{"compound": "Ga2GeSe", "space_group": "I-42d", "system": "neutral v_{Ga} center, Ga-rich", "method": "r²SCAN+rVV10", "defect formation enthalpy ΔHf [eV]": 2.14}
{"compound": "AlCuOS", "space_group": "P21/c", "system": "neutral v_{Cu} center, Cu-rich", "method": "r2SCAN", "defect formation enthalpy ΔHf [eV]": 0.13}
{"compound": "Y2Ba2O5", "space_group": "C2/m", "system": "neutral v_{O} center, O-rich", "method": "r2SCAN", "defect formation enthalpy ΔHf [eV]": 6.47}
{"compound": "wurtzite MgSe", "space_group": "P63mc", "system": "neutral v_{Mg} center, Mg-rich", "method": "r²SCAN+rVV10", "defect formation enthalpy ΔHf [eV]": 5.76}
{"compound": "VHfN2", "space_group": "P63/mmc", "system": "neutral Va_{N} center, N-rich", "method": "r2SCAN", "defect formation enthalpy ΔHf [eV]": 2.69}
{"compound": "GaMg2AgTe4", "space_group": "I-42m", "system": "neutral v_{Ag} center, Ag-rich", "method": "r2SCAN", "defect formation enthalpy ΔHf [eV]": 1.12}
{"compound": "AlSb", "space_group": "F-43m", "system": "neutral Al vacancy, Al-rich", "method": "r²SCAN+rVV10", "defect formation enthalpy ΔHf [eV]": 3.17}
{"compound": "Hf4ZnN3", "space_group": "P63/mmc", "system": "neutral v_{N} center, N-rich", "method": "r2SCAN", "defect formation enthalpy ΔHf [eV]": 3.58}
{"compound": "weberite Cd2Sb2O7", "system": "neutral v_{O} center, O-rich", "method": "r2SCAN", "defect formation enthalpy ΔHf [eV]": 3.33}
{"compound": "HfZnN2", "space_group": "P3m1", "system": "neutral v_{N} center, N-rich", "method": "r2SCAN", "defect formation enthalpy ΔHf [eV]": 3.48}
{"compound": "SnCu2Se2S", "space_group": "Cmc21", "system": "neutral v_{Se} center, Se-rich", "method": "r2SCAN", "defect formation enthalpy ΔHf [eV]": 1.30}
{"compound": "InAsTe", "space_group": "Pnma", "system": "neutral v_{In} center, In-rich", "method": "r²SCAN+rVV10", "defect formation enthalpy ΔHf [eV]": 2.09}
{"compound": "Ta3O6N", "space_group": "Cm", "system": "neutral v_{N} center, N-rich", "method": "r2SCAN", "defect formation enthalpy ΔHf [eV]": 3.54}
{"compound": "BiCdSb", "space_group": "P1", "system": "neutral v_{Cd} center, Cd-rich", "method": "r²SCAN+rVV10", "defect formation enthalpy ΔHf [eV]": 0.36}
{"compound": "V2Ba2O7", "space_group": "P-1", "system": "neutral Va_{V} center, V-rich", "method": "r²SCAN+U", "defect formation enthalpy ΔHf [eV]": 10.11}
{"compound": "Zr6O11", "space_group": "Pmm2", "system": "neutral v_{O} center, O-rich", "method": "r2SCAN", "defect formation enthalpy ΔHf [eV]": 5.74}
{"compound": "FeGd3O6", "space_group": "Cmc21", "system": "neutral v_{Fe} center, Fe-rich", "method": "r²SCAN+U", "defect formation enthalpy ΔHf [eV]": 6.72}
{"compound": "Rh2Ca2As", "space_group": "Fdd2", "system": "neutral v_{Ca} center, Ca-rich", "method": "r2SCAN", "defect formation enthalpy ΔHf [eV]": 2.88}
{"compound": "Y2CaTe3", "space_group": "P-3m1", "system": "neutral v_{Te} center, Te-rich", "method": "r²SCAN+rVV10", "defect formation enthalpy ΔHf [eV]": 3.77}
{"compound": "Ir2MgO6", "space_group": "P42/mnm", "system": "neutral v_{O} center, O-rich", "method": "r2SCAN", "defect formation enthalpy ΔHf [eV]": 3.31}
{"compound": "ZnSrO2", "space_group": "Pnma", "system": "neutral v_{Sr} center, Sr-rich", "method": "r2SCAN", "defect formation enthalpy ΔHf [eV]": 8.02}
{"compound": "Ir2FeU", "space_group": "P4/mmm", "system": "neutral v_{Fe} center, Fe-rich", "method": "r2SCAN", "defect formation enthalpy ΔHf [eV]": 1.02}
{"compound": "Fe3Ni3Pt2", "space_group": "Pmmm", "system": "neutral Fe vacancy, Fe-rich", "method": "r2SCAN", "defect formation enthalpy ΔHf [eV]": 1.70}
{"compound": "CrGaY2O6", "space_group": "P21/c", "system": "neutral v_{Cr} center, Cr-rich", "method": "r2SCAN", "defect formation enthalpy ΔHf [eV]": 6.38}